Computed values

We ran MS1 on Ir4Ni5 (I4/mmm, no. 139) and found that its DOS within ~0.4 eV of EF is 1.330 states/eV per atom.